Computed values

Compound  Case  Method  Remark  C_Q(¹⁷O) [MHz]
reduced-density amorphous InGaZnO4 (ρ = 5.53 g cm⁻³)  O atom (bonded to 3 In and 1 Zn; 2.56 Å from the defect) at an O vacancy holding one H (charge +1; as H on metal; the missing O was bonded to 1 In and 2 Zn; nearest metals Zn at 1.5 Å, Zn at 1.6 Å, In at 2.5 Å, Ga at 2.9 Å and Zn at 3.4 Å)  LAK on r²SCAN geometries  such values missed their lab check; a learned potential made the glass; the sign means little, as η is near 1  2.07